Computed values

| Compound | Symmetry | Case | Method | Result | lab value |
|---|---|---|---|---|---|
| KBa4Sb3O | I4/mcm | neutral Ba interstitial, 36-atom cell | PBE | total magnetic moment per cell 1.997 μ_B; largest local spin magnetic moment μ_spin 0.073 μ_B | - |
| 6H-zinc(II) sulfide | No. 186 | - | PBE0 | computed widest DOS gap near the Fermi level EF 4.212 eV; computed gap between the highest occupied and lowest unoccupied levels 4.212 eV | band gap 3.84 eV (6H) |
| NiPd | No. 166 | (11-20) facet, 8.0 Å film | PBE | electron work function 4.40 eV | - |
| Rb2SbCl6 | No. 225 | (111) facet, 11.7 Å film | r2SCAN | density of states N(E) averaged over approximately EF ± 0.2 eV 0.396 states/eV per atom | - |
| FeSbO4 | Cmmm | - | PBEsol | largest local spin magnetic moment μ_spin 3.691 μ_B | - |
| ordered SnS0.5Se0.5 | No. 31 | (100) facet, 6.2 Å film | vdW-DF | ionization energy 5.15 eV | - |
| Mg4ZnS5 | C2/m | (100) surface, 10.6 Å film | HSE06@PBE | computed Eg^dir 2.267 eV | - |
| WC-type tantalum mononitride | - | Bi substituting for Ta (Bi_{Ta}), 1 in 18 | r2SCAN | a-axis length 2.957 Å; c-axis lattice parameter 2.920 Å; average distance from the impurity site to the 6 nearest atoms 2.427 Å; change in average atomic volume 2.214 % | - |